## clean C54 TiSi2(001) surface, surface Ti atom (bonded to 8 Si, and to Co of the adsorbate; level with the adsorbate-free surface's top heavy atom) beside reacted CoCp(CO)2 (split into C5H5Co (on Si and Ti), CO (on Ti) and CO (on Si and Ti)), surface coverage 0.64 nm⁻²
r2SCAN+rVV10 results
remark: the thin slab distorts; the surface is metastable, as it has a lower form; other products may be lower
shortest bond length Ti-Si: 2.54 Å
longest bond length Ti-Si: 2.86 Å
bond length Ti-Co (to the adsorbate): 2.53 Å

## an isolated pair of neutral H and Ba atoms, lowest electronic state found, spin-unrestricted
scalar-relativistic r2SCAN results
expectation value of S² (0.05 Å apart): 3.75
expectation value of S² (0.07 Å apart): 3.75
expectation value of S² (0.1 Å apart): 1.05
expectation value of S² (0.125 Å apart): 1.04
expectation value of S² (0.15 Å apart): 1.04
expectation value of S² (0.2 Å apart): 0.83

## amorphous Ga-Zn oxide (Ga:Zn = 5:1), O atom (bonded to 3 Ga; 2.95 Å from the defect) at an O vacancy holding one H (charge -1; as H on metal; the missing O was bonded to 3 Ga; nearest metals Ga at 1.5 Å, Ga at 1.7 Å, Ga at 2.1 Å, Ga at 3.2 Å and Ga at 3.4 Å)
DFT (r2SCAN) results
remark: such values missed their lab check; a learned potential made the glass; metals trap two of the electrons, and in HSE06 such forms are almost never as stable as charge +1
quadrupole coupling C_Q of ¹⁷O: 6.19 MHz
field-gradient asymmetry η: 0.32

## amorphous In-Ga-Zn oxide (In:Ga:Zn = 2:3:1), H atom (neighbours Zn at 1.76 Å (which has 5 O); nearest O at 2.26 and 2.46 Å) with the most spin in its sphere at interstitial H (charge 0; as H on metal; nearest metals Zn at 1.8 Å, Ga at 2.6 Å, Ga at 2.7 Å, Ga at 2.9 Å and Zn at 3.1 Å)
DFT (r2SCAN) results
remark: a learned potential made the glass; this form is never the stable one in HSE06
isotropic ¹H hyperfine coupling: 1039 MHz
principal ¹H hyperfine value (smallest in size): 1035 MHz
principal ¹H hyperfine value (middle in size): 1038 MHz
principal ¹H hyperfine value (largest in size): 1043 MHz

## neutral As atom interacting with a neutral Hg atom in vacuum, lowest electronic state found, relative to the separated-atom limit
scalar-relativistic PBE0 results
remark: not checked against measurements
interaction energy (1.4 Å apart): 36.12 eV
interaction energy (1.5 Å apart): 23.29 eV
interaction energy (1.6 Å apart): 14.98 eV
interaction energy (1.8 Å apart): 6.057 eV
interaction energy (2 Å apart): 2.365 eV
interaction energy (2.2 Å apart): 0.981 eV

## reaction SiHBrI(g) + e⁻ → SiHBr⁻(g) + I(g)
B2GP-PLYP-D3(BJ)//ωB97X-D3(BJ) results
remark: not checked against measurements
thermochemical threshold energy at 0 K: 0.70 eV

## amorphous InGaZnO4 of low density (5.53 g/cm³), O atom (bonded to 3 In and 1 Zn; 3.64 Å from the defect) at an O vacancy (charge 0; the missing O was bonded to 3 In and 1 Zn; nearest metals In at 1.7 Å, Zn at 2.0 Å, In at 2.5 Å, In at 2.9 Å and In at 2.9 Å)
LAK on r2SCAN geometries results
remark: such values missed their lab check; a learned potential made the glass; the sign means little, as η is near 1
quadrupole coupling C_Q of ¹⁷O: 2.05 MHz

## the gas-phase dissociative ionization e⁻ + Hf(iPr)(OMe)3 → Hf(OMe)3 + iPr⁺ + 2 e⁻
PBE0-D3(BJ)//ωB97X-D3(BJ) results
remark: not checked against measurements
thermochemical threshold energy at 0 K: 10.19 eV